Simulation summary

When orthorhombic InBa<sub>4</sub>O in Cmcm is calculated with r²SCAN+rVV10 (remark: the magnetic order is undecided), the largest atomic moment is 0.06 μB, the magnetisation is 0.06 T and the size of the spin polarisation at Fermi level is 66 %.
We ran r²SCAN+rVV10 on rhombohedral NbBaO<sub>3</sub> in R-3m (remark: the magnetic order is undecided) and found that its largest atomic moment is 0.33 μB, its magnetisation is 0.00 T, its size of the spin polarisation at Fermi level is 0.00 % and its lead of parallel spins over the best other order is -3 meV per magnetic atom.
We ran r²SCAN+U on triclinic Nb<sub>4</sub>TaNi<sub>4</sub>Sb<sub>3</sub>O<sub>24</sub> in P1 and found that its largest atomic moment is 1.71 μB, its magnetisation is 0.00 T and its lead of parallel spins over the best other order is -4 meV per magnetic atom.
When rhombohedral V<sub>4</sub>Cu<sub>3</sub>AgO<sub>12</sub> in R3 is calculated with r²SCAN+U, the largest atomic moment is 0.74 μB, the magnetisation is 0.00 T, the size of the spin polarisation at Fermi level is 100 % and the lead of parallel spins over the best other order is -33.7 meV per magnetic atom.
When ScVCrGa in F-43m is calculated with r2SCAN, the largest atomic moment is 3.55 μB, the magnetisation is 0.13 T, the size of the spin polarisation at Fermi level is 79 % and the lead of parallel spins over the best other order is -327 meV per magnetic atom.
We ran r2SCAN on rhombohedral SnCr<sub>3</sub>S<sub>8</sub> in R-3m (remark: the magnetic order is undecided) and found that its largest atomic moment is 2.49 μB, its magnetisation is 0.31 T, its size of the spin polarisation at Fermi level is 71 % and its lead of parallel spins over the best other order is 1 meV per magnetic atom.
When VO in P-1 is calculated with SCAN, the largest atomic moment is 1.72 μB, the magnetisation is 0.00 T and the lead of parallel spins over the best other order is -208 meV per magnetic atom.
When monoclinic NiPbLi<sub>2</sub>O<sub>4</sub> in P2/c is calculated with r²SCAN+U, the largest atomic moment is 1.69 μB, the magnetisation is 0.00 T and the lead of parallel spins over the best other order is -1 meV per magnetic atom.